Calculated properties

ZrOTe (P4/nmm), electrons by HSE06 + spin-orbit coupling → max. power factor/τ (T = 300 K) 20 ×10¹⁰ W/(m K² s), max. power factor/τ (T = 600 K) 52 ×10¹⁰ W/(m K² s), max. power factor/τ (T = 900 K) 77 ×10¹⁰ W/(m K² s)
KScF<sub>4</sub> (C2/m), electron carriers by HSE06 + spin-orbit coupling → max. power factor/τ (T = 300 K) 6.2 ×10¹⁰ W/(m K² s), max. power factor/τ (T = 600 K) 8.8 ×10¹⁰ W/(m K² s), max. power factor/τ (T = 900 K) 13 ×10¹⁰ W/(m K² s)